According to RPBE//rev-vdW-DF2, the reaction Ir(CH2CHCHCH2)(Cp)* + O* → Ir(cyclo[CCHCHCHCH])(CH2CHCHCH2)* + OH* on Ir(100) has an Ea relative to separately adsorbed reactants of 0.36 eV.

At the optB88-vdW//rev-vdW-DF2 level, the reaction AlCl2* + NiCl2* → AlCl3* + NiCl* on the Al-terminated Ni2Al3(10-11) surface (remark: the same calculation in rev-vdW-DF2 missed its lab check; the path may rise further; only an estimate, as no saddle converged) shows an Ea relative to separately adsorbed reactants of 0.50 eV.

At the RPBE//rev-vdW-DF2 level, the reaction Si2H6* + F* → SiH3SiH2* + HF* on Si/Ti-terminated C54-TiSi2(131) (axes a < b < c) shows an Ea relative to separately adsorbed reactants of 2.08 eV.

According to r2SCAN+rVV10//rev-vdW-DF2, the reaction Co(iPr-amd)2* + H* → Co(iPr-amd)* + HiPr-amd* on Co/Si-terminated CoSi(100) precovered with 10.2 H per nm² (1.56 nm² cell, HiPr-amd: N,N'-diisopropylacetamidine, iPr-amd: N,N'-diisopropylacetamidinate) (remark: the same calculation in rev-vdW-DF2 missed its lab check on clean surfaces' barriers; the energy of spin polarization is rev-vdW-DF2's; close to its periodic image, so may depend on the cell's size; the barrier may be far too high, as the path may not begin at the reactant's lowest pose; the slab's lower magnetic state isn't used) has an Ea relative to separately adsorbed reactants of 1.59 eV.